With SevenNet-0 (machine-learned potential), we obtain for Y3GaO6 (R3, no. 146) a lowest optical phonon frequency at Γ (imaginary shown as negative) of 141.4 cm⁻¹.